1. low-density a-InGaZnO4 model with ρ = 5.53 g·cm⁻³, Ga atom (neighbours O at 1.80, 1.83, 1.86 and 1.87 Å; nearest metal Zn at 2.92 Å; 2.41 Å from the defect) at interstitial H (charge +1; as a hydroxyl; nearest metals Ga at 2.4 Å, In at 2.7 Å, Ga at 2.8 Å, Zn at 2.9 Å and Ga at 2.9 Å): HSE06 ΔSCF on r2SCAN geometries (remark: not checked against measurements; a learned potential made the glass; without the cell's charged background, about 0.2 eV higher per unit of positive charge) XPS chemical shift ΔEb of the Ga 2p level relative to its mean in the defect-free film 0.32 eV
2. Al2O3/In0.5Ga0.5As(110), Ga atom (bonded to 1 H at 1.59 Å and 3 As at 2.43 to 2.50 Å; 1.2 Å into the In0.5Ga0.5As from the interface) in a stack: PBEsol ΔSCF on HSE06 geometries (remark: atoms' shifts narrowly missed their lab check; one small model of the interface; the alloy is an ordered stand-in) Ga 2p core-electron binding energy shift (ΔCEBE), with the In0.5Ga0.5As interior average set to zero -0.43 eV, initial-state shift ΔEB of the Ga 2p level relative to its mean in the interior of the In0.5Ga0.5As -0.50 eV, final-state screening component of the Ga 2p XPS shift from the mean line in the bulk-like region of the In0.5Ga0.5As 0.07 eV
3. amorphous Ga2O3, Ga atom (with a share of the trapped electrons; neighbours O at 1.93, 1.93 and 1.94 Å; nearest metal Ga at 2.46 Å; 1.14 Å from the defect) at an O vacancy (charge 0; the missing O was bonded to 3 Ga; nearest metals Ga at 1.1 Å, Ga at 1.7 Å, Ga at 2.6 Å, Ga at 3.1 Å and Ga at 3.5 Å): r2SCAN ΔSCF (remark: not checked against measurements; a learned potential made the glass) XPS chemical shift ΔEb of the Ga 2p level relative to its mean in the defect-free film 0.03 eV
4. non-crystalline In–Ga–Zn oxide with [In]:[Ga]:[Zn] = 1:2:1, Ga atom (neighbours O at 1.82, 1.85, 1.89 and 2.02 Å; nearest metal Ga at 2.80 Å; 2.25 Å from the defect) at an O vacancy (charge +2; the missing O was bonded to 2 Ga and 1 Zn; nearest metals Zn at 2.2 Å, Ga at 2.3 Å, Ga at 2.6 Å, Zn at 3.3 Å and Zn at 3.5 Å): LAK ΔSCF on r2SCAN geometries (remark: not checked against measurements; a learned potential made the glass; without the cell's charged background, about 0.2 eV higher per unit of positive charge) XPS chemical shift ΔEb of the Ga 2p level relative to its mean in the defect-free film 1.13 eV
5. non-crystalline In–Ga–Zn oxide with [In]:[Ga]:[Zn] = 2:1:1, metal atom (of those within 4 Å) whose 1s level changes most at an O vacancy (charge +2): r2SCAN ΔSCF (remark: not checked against measurements; a learned potential made the glass; without the cell's charged background, about 0.2 eV higher per unit of positive charge; some sites include a lasting rearrangement of the glass) mean Ga 2p core-level binding-energy shift over 4 Ga sites (relative to the Ga mean in the defect-free film) 0.42 eV, min. ΔBE(Ga 2p) (4 Ga sites, vs. mean Ga BE of the defect-free film) -0.14 eV, Eb(Ga 2p, highest of 4 Ga sites) − Eb(Ga 2p, defect-free film mean) 0.94 eV, mean In 3d core-level binding-energy shift over 13 In sites (relative to the In mean in the defect-free film) 0.43 eV, min. ΔBE(In 3d) (13 In sites, vs. mean In BE of the defect-free film) -0.77 eV, Eb(In 3d, highest of 13 In sites) − Eb(In 3d, defect-free film mean) 0.81 eV
6. alpha-gallium(III) nitride, W at an interstitial site, charge +4, atom: Ga with 4 N at 1.84 to 2.14 Å, 1 W at 2.42 Å and 3 Ga at 2.59 to 2.70 Å, 2.4 Å from the defect: HSE06 ΔSCF on r2SCAN geometries (remark: such values missed their lab check, which had only other elements) change in gallium 2p binding energy from its perfect-crystal value 2.14 eV
7. non-crystalline In–Ga–Zn oxide with [In]:[Ga]:[Zn] = 4:2:3, nearest metal to an H on metal at an O vacancy holding one H (charge -1; with two electrons trapped on metals): r2SCAN ΔSCF (remark: not checked against measurements; a learned potential made the glass; without the cell's charged background, about 0.2 eV higher per unit of positive charge; some sites may ionize in a larger cell; some sites include a lasting rearrangement of the glass; most sites are probably less stable than at charge +1) mean Ga 2p core-level binding-energy shift over 5 Ga sites (relative to the Ga mean in the defect-free film) 0.11 eV, min. ΔBE(Ga 2p) (5 Ga sites, vs. mean Ga BE of the defect-free film) -0.08 eV, Eb(Ga 2p, highest of 5 Ga sites) − Eb(Ga 2p, defect-free film mean) 0.25 eV
8. amorphous Al2O3 on an amorphous InGaZnO4 substrate, Ga atom (bonded to 1 N at 1.89 Å and 4 O at 1.91 to 2.15 Å; bonded to the added N; 1.0 Å into the amorphous InGaZnO4 from the interface) at an O vacancy with added N (charge -1; 0.1 Å into the amorphous InGaZnO4 from the interface) in a stack: PBEsol ΔSCF on HSE06 geometries (remark: atoms' shifts narrowly missed their lab check; one small model of the interface; includes a wider rearrangement of the stack) Ga 2p binding energy shift with respect to the same atom without the defect -0.54 eV, initial-state contribution to the Ga 2p core-level shift relative to the same atom without the defect -0.34 eV, final-state relaxation contribution to the Ga 2p BE shift vs. the same atom with no defect -0.20 eV
9. SiO2 on polar GaN surfaces, Ga atom (bonded to 3 N at 1.93 to 1.94 Å and 1 O at 1.94 Å; 0.9 Å into the GaN from the interface at the Ga face (0001) of GaN) in a stack: r2SCAN ΔSCF on HSE06 geometries (remark: atoms' shifts narrowly missed their lab check; one small model of the interface) Ga 2p core-electron binding energy shift (ΔCEBE), with the GaN interior average set to zero 0.29 eV
10. indium gallium oxide (amorphous, 1 In per 1 Ga), Ga atom (neighbours O at 1.86, 1.88, 1.90, 1.98 and 1.98 Å; nearest metal Ga at 2.88 Å; 3.92 Å from the defect) at an O vacancy (charge +2; the missing O was bonded to 2 In and 1 Ga; nearest metals In at 2.1 Å, In at 2.7 Å, Ga at 3.0 Å, Ga at 3.1 Å and Ga at 3.2 Å): r2SCAN ΔSCF (remark: not checked against measurements; a learned potential made the glass; includes a lasting rearrangement of the glass; without the cell's charged background, about 0.2 eV higher per unit of positive charge) XPS chemical shift ΔEb of the Ga 2p level relative to its mean in the defect-free film -0.39 eV
11. amorphous In-Ga-Zn oxide (In:Ga:Zn = 2:2:1), Ga atom (with a share of the trapped electrons; neighbours O at 1.89, 1.90 and 1.90 Å; nearest metal In at 2.59 Å; 2.83 Å from the defect) at interstitial H (charge -1; as a hydroxyl; nearest metals Zn at 2.3 Å, Zn at 2.4 Å, Ga at 2.7 Å, Zn at 2.7 Å and Ga at 2.7 Å): HSE06 ΔSCF on r2SCAN geometries (remark: not checked against measurements; a learned potential made the glass; the structure isn't a minimum in HSE06; metals trap two of the electrons, and in HSE06 such forms are almost never as stable as charge +1; without the cell's charged background, about 0.2 eV higher per unit of positive charge) XPS chemical shift ΔEb of the Ga 2p level relative to its mean in the defect-free film -0.57 eV
12. indium gallium oxide (amorphous, 2 In per 1 Ga), Ga atom (neighbours O at 1.83, 1.83, 1.85 and 1.89 Å; nearest metal Ga at 3.06 Å; 2.13 Å from the defect) at an O vacancy (charge +2; the missing O was bonded to 3 In and 1 Ga; nearest metals In at 2.1 Å, Ga at 2.1 Å, In at 2.4 Å, In at 2.7 Å and Ga at 3.1 Å): HSE06 ΔSCF on r2SCAN geometries (remark: not checked against measurements; a learned potential made the glass; without the cell's charged background, about 0.2 eV higher per unit of positive charge) XPS chemical shift ΔEb of the Ga 2p level relative to its mean in the defect-free film 0.54 eV